First-principles data

Calculations on hexagonal TaAsCl (P-6m2) (P-6m2-ordered, unlike-pair fraction 33%) with PBE+D3(BJ) yield a lattice constant a of 3.087 Å, a c of 14.06 Å, a density of 8.341 g/cm^3 and a ⟨dNN⟩ of 2.620 Å.